Simulation summary

| crystal | symmetry | functional | remark | AlBNP–AlBNSb mixing energy (P3m1 endmembers as reference) [meV/atom] |
|---|---|---|---|---|
| Al3B3N3Sb2P | P31m, No. 157 | HSE06 | doubtful: it includes the strain energy of another functional's geometry | -3.164 |